Relaxed structures from a DFT study of these cases:
- C on O's site with added H near the interface of amorphous Al2O3 on bixbyite In2O3(001)
- C on O's site near the interface of amorphous Al2O3 on bixbyite In2O3(001)

They can include metastable forms and reference structures, such as a clean host or a free molecule. Learned potentials proposed many of the starting structures, and made any amorphous part.

A periodic cell (Al44CHIn48O137, charge +5), relaxed in r2SCAN:
231
Lattice="10.1571 0 0 0 10.1571 0 0 0 26.5713" pbc="T T T"
O 1.605 1.057 0.005
O 6.602 4.008 0.105
O 2 4.484 0.286
O 3.9 9.416 0.302
In 0.067 5.039 0.774
In 2.696 7.731 0.809
In 7.558 7.722 1.036
In 0.223 9.759 0.993
In 7.931 2.679 1.062
In 5.283 5.366 1.079
In 5.31 0.542 1.165
In 2.737 2.732 1.193
O 9.363 1.196 2.068
O 1.15 6.332 2.086
O 6.306 9.077 2.08
O 4.244 3.997 2.224
O 3.983 6.765 2.238
O 8.895 4.133 2.413
O 6.756 6.289 2.428
O 9.05 8.604 2.413
O 1.72 9.08 2.379
O 3.72 1.266 2.524
O 6.559 1.724 2.574
O 1.684 3.371 3.008
In 2.67 5.238 3.144
In 7.822 0.079 3.194
In 0.461 7.686 3.527
In 5.495 7.735 3.514
In 9.999 2.644 3.557
In 5.003 2.644 3.66
In 2.68 0.068 3.889
In 7.854 5.229 3.883
O 4.024 8.681 4.717
O 8.692 1.263 4.774
O 6.523 3.704 4.753
O 1.743 6.244 4.829
O 9.103 6.785 4.767
O 6.802 9.219 4.807
O 3.8 4.236 4.912
O 1.275 1.518 4.953
O 6.33 6.506 5.124
O 4.083 1.358 5.224
O 9.277 3.99 5.239
O 1.223 8.998 5.162
In 2.564 2.866 5.738
In 10.096 0.294 5.99
In 7.833 2.696 6.112
In 5.346 4.998 6.074
In 0.137 5.59 6.142
In 2.687 7.662 6.069
In 7.715 7.771 6.119
In 5.25 9.983 6.089
O 6.469 1.379 7.154
O 1.412 4.009 7.184
O 9.092 9.079 7.173
O 4.08 6.229 7.268
O 3.576 9.088 7.426
O 6.725 4.182 7.502
O 8.682 6.332 7.517
O 9.344 1.65 7.592
O 1.266 6.851 7.593
O 6.341 8.767 7.573
O 3.717 2.618 7.737
In 7.726 0.12 8.42
In 2.527 5.442 8.526
C 3.328 1.931 8.717
In 0.369 2.933 8.731
In 4.865 7.791 8.728
In 9.845 7.76 8.735
In 5.892 2.743 8.755
In 2.551 10.036 8.942
In 7.701 5.345 9.109
O 3.949 2.144 9.832
O 1.233 8.789 9.841
O 9.01 3.734 9.867
O 6.365 6.874 9.872
O 8.67 9.2 9.947
O 6.703 1.253 9.972
O 1.659 4.198 9.984
O 3.582 6.529 9.989
O 6.333 4.122 10.307
O 9.14 6.481 10.329
O 4.044 9.329 10.252
O 0.994 1.615 10.465
H 0.276 1.917 11.086
In 7.733 2.78 11.366
In 0.063 5.013 11.399
In 5.211 5.677 11.359
In 7.669 7.803 11.368
In 2.688 7.913 11.401
In 0.033 9.866 11.382
In 5.16 0.52 11.471
In 2.605 2.861 11.54
O 4.104 4.134 12.24
O 9.215 1.436 12.284
O 1.208 6.55 12.323
O 6.245 9.14 12.281
O 6.387 1.846 12.649
O 1.704 9.339 12.568
O 8.695 4.178 12.674
O 6.761 6.377 12.651
O 4.013 6.939 12.727
O 9.034 8.751 12.713
O 3.589 1.409 12.762
O 1.267 3.812 12.803
In 7.647 0.15 13.494
In 2.659 5.437 13.539
In 4.903 2.835 13.925
In 9.918 2.834 14.004
In 0.387 7.745 13.968
In 5.446 7.778 14.067
In 7.819 5.372 14.243
In 2.442 0.204 14.323
O 3.746 4.322 14.875
O 8.85 7.026 14.947
O 6.926 9.004 14.928
O 4.079 9.161 14.947
O 1.032 1.668 15.135
O 6.678 3.623 15.091
O 1.899 6.639 15.131
O 8.621 1.22 15.153
O 5.753 1.298 15.157
O 0.854 9.3 15.209
O 6.011 6.138 15.313
O 9.298 4.245 15.401
Al 7.19 2.052 15.803
Al 7.977 8.15 15.998
Al 4.713 0.223 16.072
Al 10.033 0.314 16.121
O 3.289 1.262 16.247
Al 6.068 4.752 16.361
O 1.585 3.983 16.476
Al 3.192 4.718 16.495
Al 1.852 2.167 16.787
Al 10.148 4.777 16.842
Al 1.754 7.129 16.833
O 9.097 9.132 16.956
O 4.704 3.966 17.192
O 0.149 6.488 17.312
O 7.523 4.867 17.427
O 7.032 7.601 17.354
O 7.305 2.094 17.541
O 5.619 9.977 17.492
O 0.572 1.149 17.572
O 3.077 6.126 17.572
O 1.469 8.535 17.892
Al 9.845 8.157 18.344
O 9.784 3.936 18.436
Al 7.488 6.314 18.432
O 2.431 2.854 18.507
Al 8.025 3.43 18.505
Al 5.864 8.422 18.46
Al 6.519 0.848 18.698
Al 4.173 3.167 18.687
O 4.176 8.177 18.881
O 5.937 6.465 19.226
Al 2.58 8.752 19.247
Al 0.732 0.727 19.314
Al 3.842 6.398 19.341
O 4.994 1.754 19.386
O 8.786 6.987 19.443
Al 1.11 3.588 19.528
O 6.834 9.416 19.543
O 9.765 9.511 19.625
O 2.433 0.269 19.743
O 6.865 3.899 19.712
O 4.206 4.563 19.732
O 7.716 1.468 19.976
O 2.19 7.236 20.06
O 0.304 2.176 20.258
Al 5.912 5.263 20.619
Al 8.226 9.865 20.644
O 1.837 4.713 20.68
Al 3.949 0.974 20.785
Al 6.524 2.546 20.934
O 4.391 6.346 21.196
Al 8.512 6.828 21.253
Al 1.545 6.326 21.417
O 3.113 2.411 21.531
Al 3.644 4.205 21.536
O 5.581 1.185 21.727
Al 9.365 2.285 21.7
O 7.269 5.71 21.687
O 5.458 3.911 21.8
O 7.852 8.412 21.777
O 3.734 9.469 21.754
O 9.154 0.538 22.029
O 10.01 6.166 21.965
O 7.823 2.983 22.077
Al 4.006 7.718 22.206
O 0.265 3.377 22.648
O 2.363 7.274 22.732
O 1.486 0.922 22.953
Al 1.953 2.78 22.96
Al 6.922 4.217 23.063
O 2.876 4.425 23.141
Al 2.929 10.117 23.18
Al 6.918 8.317 23.319
Al 0.007 0.021 23.375
Al 9.963 4.97 23.373
Al 5.718 1.168 23.471
O 5.203 7.756 23.518
O 0.128 8.507 23.901
O 6.884 10.016 23.983
O 4.091 0.895 24.107
O 8.422 4.689 24.115
O 6.08 5.363 24.14
O 6.183 2.706 24.152
O 7.936 7.376 24.38
Al 1.751 7.606 24.446
O 0.892 5.79 24.552
O 2.514 9.259 24.614
O 1.782 2.963 24.749
O 9.514 0.984 24.78
Al 4.862 6.406 24.86
Al 2.465 4.734 25.054
Al 7.477 5.792 25.186
Al 7.928 0.331 25.344
Al 9.437 7.767 25.326
O 3.149 6.758 25.35
Al 0.497 2.138 25.585
Al 5.359 3.225 25.604
O 4.243 4.608 25.646
Al 3.232 0.409 25.708
O 6.059 6.768 26.244
O 0.865 8.004 26.297
O 8.611 9.119 26.277
O 4.261 1.954 26.424
O 6.977 1.158 26.508
O 9.64 3.173 26.526
O 8.783 6.332 26.457

A periodic cell (Al44CHIn48O137, charge +5), relaxed in r2SCAN:
231
Lattice="10.1571 0 0 0 10.1571 0 0 0 26.5713" pbc="T T T"
O 1.601 1.079 0.006
O 6.593 4.033 0.1
O 1.99 4.498 0.283
O 3.892 9.441 0.304
In 0.061 5.049 0.793
In 2.691 7.756 0.824
In 7.544 7.741 1.043
In 0.209 9.781 0.996
In 7.918 2.696 1.059
In 5.269 5.386 1.089
In 5.3 0.566 1.165
In 2.725 2.75 1.194
O 9.344 1.213 2.071
O 1.14 6.353 2.091
O 6.288 9.097 2.084
O 4.227 4.018 2.228
O 3.967 6.785 2.253
O 8.867 4.152 2.416
O 6.735 6.313 2.437
O 9.032 8.627 2.416
O 1.704 9.101 2.38
O 3.704 1.286 2.529
O 6.538 1.75 2.573
O 1.649 3.4 2.98
In 7.799 0.1 3.198
In 2.65 5.256 3.161
In 0.436 7.702 3.53
In 5.468 7.765 3.526
In 9.977 2.666 3.56
In 4.977 2.663 3.667
In 2.65 0.098 3.893
In 7.823 5.246 3.888
O 3.991 8.71 4.734
O 8.661 1.29 4.772
O 6.487 3.725 4.769
O 1.711 6.269 4.837
O 9.069 6.806 4.769
O 6.765 9.249 4.814
O 3.763 4.255 4.915
O 1.25 1.553 4.958
O 6.297 6.527 5.131
O 4.048 1.383 5.234
O 9.238 4.012 5.234
O 1.185 9.029 5.152
In 2.547 2.882 5.779
In 10.064 0.321 5.986
In 7.803 2.718 6.121
In 5.307 5.022 6.082
In 0.097 5.602 6.142
In 2.638 7.705 6.082
In 7.68 7.795 6.12
In 5.202 10.012 6.105
O 6.426 1.415 7.171
O 1.348 3.993 7.206
O 9.063 9.097 7.167
O 4.032 6.261 7.259
O 6.701 4.221 7.518
O 8.647 6.365 7.524
O 3.486 9.142 7.465
O 9.281 1.667 7.58
O 1.217 6.857 7.576
O 6.287 8.798 7.572
O 3.774 2.788 7.732
In 7.691 0.151 8.396
In 2.464 5.431 8.479
C 3.358 2.007 8.639
In 4.784 7.839 8.711
In 9.82 7.782 8.739
In 5.881 2.792 8.784
In 0.336 2.864 8.788
In 2.453 10.134 9.005
In 7.68 5.37 9.109
O 3.944 2.154 9.791
O 6.33 6.939 9.847
O 8.953 3.723 9.873
O 1.2 8.729 9.873
O 8.637 9.245 9.924
O 6.699 1.291 9.993
O 1.573 4.215 9.993
O 3.521 6.532 9.962
O 1.139 1.383 10.214
O 9.097 6.496 10.345
O 3.981 9.361 10.275
O 6.308 4.173 10.358
H 3.13 4.721 10.98
In 5.244 5.773 11.323
In 7.654 7.864 11.341
In 10.142 10.046 11.31
In 5.153 0.546 11.428
In 7.697 2.785 11.402
In 10.151 4.982 11.383
In 2.628 7.928 11.369
In 2.352 2.573 11.524
O 3.662 4.325 11.7
O 6.212 9.168 12.287
O 9.087 1.431 12.384
O 1.147 6.532 12.368
O 1.628 9.346 12.578
O 6.266 1.905 12.669
O 8.665 4.178 12.691
O 6.761 6.41 12.65
O 3.98 6.925 12.698
O 9.014 8.835 12.652
O 3.568 1.4 12.781
O 1.203 3.733 12.788
In 7.587 0.161 13.535
In 2.59 5.388 13.451
In 0.298 7.838 13.835
In 9.914 2.748 14.02
In 5.46 7.717 14.051
In 4.866 2.591 14.177
In 7.818 5.327 14.246
In 2.492 0.099 14.313
O 3.758 4.225 14.659
O 8.906 6.978 14.904
O 6.975 8.892 14.908
O 4.125 9.104 14.966
O 1.082 1.514 15.096
O 5.939 1.117 15.203
O 8.704 1.14 15.202
O 6.686 3.534 15.151
O 6.03 6.073 15.295
O 2.272 6.345 15.311
O 1.017 9.065 15.319
O 9.289 4.164 15.41
Al 7.309 2.009 15.858
Al 8.03 8.085 16.005
Al 4.79 0.128 16.107
Al 10.141 0.213 16.125
O 3.439 1.323 16.119
Al 3.128 4.896 16.283
O 1.618 3.913 16.38
Al 6.096 4.716 16.381
Al 1.937 2.151 16.745
Al 0.045 4.732 16.807
Al 1.764 7.142 16.837
O 9.153 9.084 16.947
O 4.626 4.029 17.074
O 0.155 6.465 17.231
O 7.54 4.836 17.445
O 7.085 7.559 17.364
O 0.682 1.096 17.54
O 7.33 2.057 17.585
O 5.591 9.891 17.576
O 2.962 6.054 17.693
O 1.501 8.515 17.943
O 9.825 3.92 18.409
Al 7.604 6.291 18.447
Al 9.888 8.161 18.382
O 2.45 2.833 18.479
Al 8.063 3.404 18.529
Al 4.179 3.212 18.603
Al 5.902 8.306 18.568
Al 6.512 0.815 18.734
O 4.183 8.055 18.945
Al 0.78 0.735 19.303
O 5.003 1.794 19.349
Al 2.623 8.747 19.296
Al 3.62 6.313 19.4
O 6.147 6.549 19.355
Al 1.15 3.589 19.504
O 8.903 6.971 19.463
O 6.867 9.402 19.575
O 9.789 9.542 19.619
O 2.482 0.281 19.73
O 6.926 3.917 19.735
O 4.278 4.572 19.689
O 7.728 1.469 19.998
O 2.124 7.284 20.138
O 0.328 2.185 20.239
O 1.895 4.763 20.608
Al 5.948 5.289 20.618
Al 8.258 9.867 20.659
Al 3.96 1.015 20.767
Al 6.543 2.566 20.94
O 4.335 6.298 21.206
Al 8.533 6.818 21.27
O 3.12 2.446 21.515
Al 3.683 4.234 21.532
Al 1.548 6.317 21.486
O 5.578 1.206 21.712
Al 9.376 2.289 21.688
O 7.29 5.706 21.738
O 3.744 9.467 21.745
O 5.48 3.925 21.795
O 7.889 8.407 21.788
O 9.179 0.545 22.032
O 10.018 6.144 22
O 7.837 2.979 22.097
Al 4.005 7.713 22.204
O 0.277 3.392 22.624
O 2.374 7.287 22.772
O 1.503 0.935 22.94
Al 1.962 2.796 22.947
Al 6.938 4.231 23.072
O 2.855 4.457 23.113
Al 2.941 10.12 23.173
Al 6.933 8.314 23.319
Al 0.026 0.033 23.384
Al 9.962 4.96 23.404
Al 5.724 1.177 23.461
O 5.215 7.75 23.502
O 0.125 8.517 23.909
O 6.891 10.021 23.971
O 4.1 0.903 24.099
O 6.181 2.713 24.149
O 8.426 4.678 24.149
O 6.082 5.362 24.156
O 7.936 7.371 24.392
Al 1.752 7.632 24.475
O 0.893 5.797 24.568
O 2.503 9.289 24.618
O 1.775 2.982 24.736
O 9.519 0.999 24.78
Al 4.859 6.412 24.865
Al 2.451 4.752 25.06
Al 7.473 5.788 25.211
Al 7.928 0.346 25.339
Al 9.431 7.776 25.335
O 3.153 6.788 25.371
Al 0.496 2.158 25.588
Al 5.353 3.247 25.594
O 4.228 4.624 25.631
Al 3.23 0.433 25.706
O 6.049 6.78 26.253
O 0.863 8.021 26.299
O 8.605 9.133 26.278
O 4.254 1.977 26.419
O 6.973 1.171 26.503
O 9.636 3.187 26.532
O 8.777 6.346 26.476

A periodic cell (Al44CHIn48O137, charge +5), relaxed in r2SCAN:
231
Lattice="10.1571 0 0 0 10.1571 0 0 0 26.5713" pbc="T T T"
O 1.6 1.062 0.014
O 6.593 4.008 0.118
O 1.994 4.479 0.301
O 3.894 9.419 0.304
In 0.061 5.051 0.767
In 2.694 7.734 0.802
In 7.538 7.729 1.035
In 0.211 9.759 0.988
In 7.926 2.679 1.066
In 5.259 5.372 1.07
In 5.306 0.542 1.162
In 2.734 2.73 1.208
O 9.355 1.192 2.072
O 1.134 6.317 2.103
O 6.292 9.078 2.092
O 4.237 4 2.228
O 3.964 6.77 2.245
O 6.729 6.295 2.425
O 9.037 8.608 2.411
O 1.71 9.07 2.371
O 3.718 1.262 2.527
O 8.89 4.125 2.451
O 6.564 1.723 2.572
O 1.708 3.357 3.079
In 7.811 0.073 3.208
In 2.664 5.247 3.165
In 0.446 7.688 3.52
In 5.475 7.738 3.529
In 9.998 2.624 3.558
In 5.024 2.651 3.645
In 2.68 0.033 3.878
In 7.809 5.231 3.873
O 9.039 6.795 4.73
O 4.002 8.668 4.746
O 8.683 1.269 4.782
O 6.533 3.708 4.765
O 6.771 9.225 4.82
O 1.271 1.454 4.924
O 3.808 4.262 4.908
O 1.718 6.243 4.858
O 6.297 6.498 5.138
O 4.111 1.345 5.197
O 1.198 8.955 5.173
O 9.334 3.954 5.336
In 2.61 2.807 5.634
In 10.083 0.269 5.998
In 7.799 2.673 6.138
In 5.331 4.99 6.119
In 0.061 5.715 6.13
In 2.675 7.661 6.123
In 7.667 7.781 6.139
In 5.215 9.977 6.132
H 0.33 3.457 6.439
O 1.116 3.647 7.03
O 6.423 1.381 7.18
O 9.093 9.045 7.17
O 4.057 6.229 7.303
O 6.741 4.182 7.514
O 8.656 6.365 7.52
O 3.529 9.113 7.481
O 9.281 1.606 7.602
O 3.68 2.912 7.641
O 1.256 6.731 7.62
O 6.323 8.778 7.588
In 7.724 0.116 8.433
C 3.35 2.067 8.526
In 2.588 5.476 8.636
In 5.926 2.758 8.803
In 9.869 7.772 8.777
In 4.857 7.857 8.795
In 0.355 2.71 8.903
In 2.528 10.154 9.035
In 7.713 5.353 9.128
O 3.984 2.19 9.659
O 9.022 3.711 9.888
O 1.659 4.145 9.894
O 6.381 6.897 9.881
O 1.282 8.71 9.852
O 8.71 9.229 9.947
O 6.739 1.255 9.996
O 3.625 6.559 10.045
O 1.278 1.367 10.278
O 6.372 4.142 10.338
O 9.148 6.464 10.326
O 4.055 9.372 10.274
In 7.768 2.775 11.401
In 0.066 4.989 11.394
In 5.233 5.675 11.392
In 7.712 7.82 11.378
In 2.683 7.936 11.427
In 0.085 10.016 11.366
In 5.195 0.523 11.489
In 2.571 2.756 11.487
O 4.06 4.107 12.176
O 1.218 6.527 12.306
O 6.278 9.142 12.291
O 9.174 1.427 12.368
O 1.701 9.344 12.603
O 6.383 1.865 12.657
O 8.709 4.196 12.688
O 6.785 6.392 12.659
O 4.021 6.939 12.741
O 9.096 8.782 12.672
O 3.603 1.388 12.758
O 1.272 3.768 12.75
In 7.694 0.147 13.497
In 2.657 5.406 13.496
In 4.902 2.835 13.906
In 0.406 7.765 13.938
In 9.929 2.824 14
In 5.462 7.785 14.069
In 2.455 0.196 14.346
In 7.841 5.381 14.254
O 3.759 4.327 14.848
O 8.868 7.048 14.935
O 6.942 9.017 14.931
O 4.093 9.156 14.966
O 1.044 1.658 15.139
O 6.693 3.626 15.09
O 1.907 6.61 15.116
O 8.633 1.216 15.189
O 5.752 1.312 15.164
O 6.024 6.144 15.314
O 0.884 9.27 15.256
O 9.323 4.249 15.4
Al 7.196 2.052 15.807
Al 7.991 8.158 15.999
Al 4.724 0.23 16.078
Al 10.045 0.309 16.134
O 3.297 1.259 16.265
Al 6.073 4.752 16.351
O 1.606 3.984 16.479
Al 3.195 4.756 16.46
Al 1.862 2.171 16.793
Al 0.015 4.787 16.837
Al 1.754 7.161 16.803
O 9.102 9.134 16.971
O 4.695 3.985 17.179
O 0.16 6.5 17.308
O 7.523 4.876 17.424
O 7.035 7.61 17.352
O 7.304 2.106 17.549
O 5.628 9.987 17.5
O 0.58 1.154 17.579
O 3.08 6.153 17.557
O 1.475 8.544 17.901
Al 9.855 8.157 18.348
O 9.793 3.948 18.434
Al 7.489 6.322 18.427
O 2.431 2.849 18.519
Al 8.031 3.45 18.496
Al 5.87 8.432 18.46
Al 6.527 0.857 18.703
Al 4.171 3.177 18.672
O 4.185 8.186 18.891
O 5.941 6.472 19.229
Al 2.586 8.758 19.249
Al 0.737 0.73 19.317
Al 3.846 6.404 19.329
O 5.001 1.773 19.391
O 8.788 6.986 19.445
Al 1.111 3.59 19.528
O 6.84 9.421 19.548
O 9.773 9.512 19.636
O 6.879 3.908 19.717
O 4.207 4.57 19.725
O 2.439 0.274 19.751
O 7.72 1.468 19.991
O 2.196 7.241 20.064
O 0.304 2.18 20.261
Al 5.913 5.266 20.616
Al 8.23 9.867 20.646
O 1.837 4.714 20.687
Al 3.946 0.984 20.783
Al 6.52 2.55 20.93
O 4.389 6.343 21.198
Al 8.51 6.829 21.251
Al 1.542 6.33 21.414
O 3.11 2.417 21.539
Al 3.64 4.214 21.533
O 5.575 1.19 21.729
Al 9.355 2.287 21.694
O 7.264 5.716 21.698
O 5.455 3.915 21.798
O 7.854 8.413 21.78
O 3.733 9.471 21.761
O 9.152 0.542 22.038
O 10.008 6.168 21.969
O 7.816 2.985 22.083
Al 4 7.72 22.199
O 0.258 3.377 22.653
O 2.359 7.273 22.735
O 1.485 0.926 22.965
Al 1.949 2.784 22.961
Al 6.916 4.223 23.06
O 2.875 4.428 23.149
Al 2.929 10.118 23.184
Al 6.914 8.319 23.315
Al 0.005 0.027 23.38
Al 9.958 4.971 23.373
Al 5.713 1.173 23.47
O 5.198 7.756 23.517
O 0.123 8.511 23.909
O 6.878 10.017 23.984
O 4.09 0.895 24.115
O 8.417 4.693 24.12
O 6.071 5.361 24.148
O 6.178 2.708 24.159
O 7.928 7.379 24.384
Al 1.745 7.608 24.443
O 0.884 5.79 24.562
O 2.507 9.261 24.619
O 9.511 0.986 24.792
O 1.775 2.967 24.755
Al 4.856 6.416 24.853
Al 2.46 4.732 25.056
Al 7.47 5.796 25.185
Al 7.922 0.333 25.343
Al 9.429 7.769 25.328
O 3.142 6.76 25.354
Al 0.493 2.143 25.592
Al 5.354 3.227 25.608
Al 3.227 0.414 25.71
O 4.236 4.61 25.657
O 6.047 6.775 26.245
O 0.854 8.001 26.307
O 8.601 9.12 26.279
O 4.255 1.958 26.431
O 6.974 1.158 26.512
O 9.639 3.177 26.544
O 8.769 6.335 26.464

A periodic cell (Al44CHIn48O137, charge +5), relaxed in r2SCAN:
231
Lattice="10.1571 0 0 0 10.1571 0 0 0 26.5713" pbc="T T T"
O 1.606 1.056 0.012
O 6.593 4.002 0.116
O 1.996 4.473 0.295
O 3.899 9.42 0.313
In 0.061 5.04 0.758
In 2.696 7.731 0.805
In 7.543 7.721 1.035
In 0.222 9.751 0.982
In 7.93 2.681 1.064
In 5.275 5.366 1.081
In 5.31 0.545 1.176
In 2.735 2.726 1.201
O 9.374 1.195 2.064
O 1.143 6.325 2.078
O 6.297 9.076 2.096
O 4.236 4 2.231
O 3.974 6.772 2.253
O 8.896 4.129 2.413
O 6.746 6.287 2.435
O 9.045 8.6 2.398
O 1.718 9.071 2.372
O 3.728 1.27 2.547
O 6.554 1.726 2.591
O 1.7 3.352 3.046
In 2.659 5.238 3.141
In 7.84 0.083 3.177
In 0.438 7.67 3.517
In 5.483 7.729 3.525
In 9.999 2.641 3.563
In 4.999 2.665 3.678
In 2.66 0.07 3.876
In 7.846 5.219 3.883
O 8.692 1.273 4.768
O 6.517 3.711 4.779
O 1.717 6.227 4.821
O 9.087 6.774 4.771
O 4.038 8.707 4.781
O 6.857 9.201 4.793
O 3.804 4.267 4.926
O 1.291 1.504 4.999
O 6.313 6.511 5.135
O 1.192 8.99 5.129
O 9.283 3.993 5.227
O 4.055 1.354 5.262
In 2.533 2.923 5.751
In 10.072 0.284 5.999
In 5.373 10.06 6.007
In 7.863 2.721 6.135
In 5.333 5.018 6.114
In 2.649 7.648 6.052
In 7.706 7.744 6.139
In 0.119 5.585 6.168
H 2.956 0.018 6.657
O 6.505 1.398 7.148
O 1.376 4.018 7.215
O 9.045 9.07 7.176
O 4.054 6.368 7.266
O 3.14 9.471 7.302
O 6.735 4.212 7.513
O 8.68 6.347 7.534
O 9.348 1.643 7.591
O 1.262 6.861 7.58
O 6.204 8.807 7.559
O 3.821 2.853 7.678
In 7.73 0.131 8.437
In 2.504 5.445 8.537
C 3.351 2.099 8.586
In 0.419 2.829 8.819
In 5.919 2.767 8.778
In 4.902 7.773 8.825
In 9.86 7.776 8.769
In 7.742 5.33 9.139
In 2.437 0.072 9.181
O 3.982 2.177 9.724
O 9.026 3.697 9.867
O 6.409 6.864 9.899
O 1.251 8.703 9.892
O 8.688 9.22 9.949
O 6.718 1.252 9.97
O 1.657 4.19 10.004
O 3.603 6.499 9.99
O 4.061 9.33 10.165
O 1.203 1.413 10.301
O 6.373 4.124 10.335
O 9.162 6.463 10.338
In 7.771 2.761 11.385
In 0.072 4.975 11.407
In 5.227 5.637 11.392
In 7.72 7.802 11.394
In 2.649 7.875 11.401
In 0.057 10.017 11.391
In 5.183 0.509 11.454
In 2.545 2.775 11.511
O 4.064 4.09 12.207
O 1.208 6.514 12.334
O 6.254 9.128 12.268
O 9.148 1.418 12.387
O 6.371 1.849 12.632
O 1.715 9.335 12.574
O 3.598 1.365 12.73
O 8.701 4.183 12.683
O 6.771 6.378 12.664
O 4.011 6.92 12.713
O 9.081 8.777 12.69
O 1.269 3.767 12.81
In 7.656 0.148 13.5
In 2.654 5.393 13.522
In 4.899 2.817 13.899
In 0.397 7.748 13.949
In 9.916 2.81 14.011
In 5.448 7.764 14.058
In 2.451 0.18 14.328
In 7.832 5.364 14.254
O 3.767 4.313 14.865
O 8.861 7.027 14.938
O 6.93 8.992 14.92
O 4.088 9.142 14.955
O 5.759 1.288 15.147
O 1.04 1.642 15.138
O 6.683 3.611 15.088
O 1.909 6.607 15.125
O 8.625 1.201 15.194
O 0.876 9.266 15.239
O 6.016 6.132 15.313
O 9.306 4.232 15.407
Al 7.191 2.041 15.809
Al 7.982 8.143 15.994
Al 4.723 0.214 16.067
Al 10.041 0.296 16.128
O 3.299 1.25 16.25
Al 6.063 4.738 16.349
O 1.598 3.969 16.476
Al 3.194 4.729 16.476
Al 1.86 2.153 16.786
Al 0.008 4.77 16.839
Al 1.755 7.136 16.816
O 9.099 9.117 16.963
O 4.697 3.965 17.19
O 0.157 6.482 17.311
O 7.515 4.864 17.424
O 7.029 7.599 17.35
O 5.625 9.977 17.493
O 0.58 1.137 17.577
O 7.295 2.096 17.551
O 3.078 6.129 17.568
O 1.471 8.528 17.899
Al 9.849 8.144 18.345
O 9.787 3.933 18.434
Al 7.482 6.311 18.426
O 2.429 2.839 18.514
Al 8.024 3.438 18.497
Al 5.865 8.423 18.455
Al 6.521 0.846 18.702
Al 4.17 3.162 18.681
O 4.18 8.175 18.885
O 5.935 6.458 19.228
Al 2.583 8.745 19.248
Al 0.734 0.717 19.316
Al 3.848 6.392 19.334
O 4.996 1.754 19.392
O 8.782 6.976 19.443
Al 1.109 3.578 19.527
O 6.834 9.41 19.545
O 9.767 9.501 19.631
O 6.874 3.895 19.719
O 4.205 4.556 19.732
O 2.435 0.26 19.751
O 7.716 1.457 19.989
O 2.196 7.231 20.066
O 0.303 2.168 20.26
Al 5.912 5.255 20.618
Al 8.226 9.857 20.643
O 1.834 4.703 20.685
Al 3.946 0.97 20.786
Al 6.521 2.538 20.934
O 4.39 6.335 21.199
Al 8.509 6.82 21.251
Al 1.544 6.318 21.416
O 3.111 2.405 21.538
Al 3.641 4.201 21.535
O 5.576 1.179 21.732
Al 9.357 2.276 21.696
O 7.265 5.705 21.696
O 5.456 3.904 21.803
O 7.85 8.404 21.778
O 3.734 9.462 21.763
O 9.152 0.531 22.034
O 10.008 6.159 21.968
O 7.817 2.975 22.084
Al 4.001 7.71 22.203
O 0.259 3.366 22.654
O 2.36 7.264 22.738
O 1.486 0.915 22.962
Al 1.949 2.773 22.959
Al 6.918 4.215 23.061
O 2.874 4.42 23.146
Al 2.93 10.111 23.186
Al 6.912 8.314 23.316
Al 0.006 0.016 23.377
Al 9.96 4.962 23.372
Al 5.715 1.166 23.473
O 5.198 7.749 23.52
O 0.125 8.501 23.904
O 6.878 10.011 23.988
O 4.091 0.89 24.116
O 8.418 4.687 24.117
O 6.073 5.354 24.148
O 6.182 2.699 24.162
O 7.928 7.374 24.381
Al 1.747 7.601 24.447
O 0.887 5.779 24.561
O 2.511 9.254 24.622
O 9.513 0.974 24.788
O 1.782 2.955 24.752
Al 4.856 6.405 24.858
Al 2.46 4.723 25.053
Al 7.472 5.791 25.182
Al 7.924 0.328 25.346
Al 9.429 7.764 25.325
O 3.144 6.758 25.359
Al 0.496 2.133 25.585
Al 5.354 3.225 25.607
Al 3.233 0.407 25.712
O 4.236 4.606 25.654
O 6.049 6.767 26.249
O 0.858 7.997 26.299
O 8.603 9.113 26.278
O 4.26 1.953 26.435
O 6.983 1.149 26.525
O 9.636 3.171 26.521
O 8.772 6.33 26.458
